DFT results

When Ti (Ibam) is calculated with r2SCAN meta-GGA, the volume-normalized absorption cross section of a small nanosphere in water (400–700 nm) is 11 μm²/μm³ and the volume-normalized absorption cross section of a small nanosphere in water (700–1350 nm) is 3.5 μm²/μm³.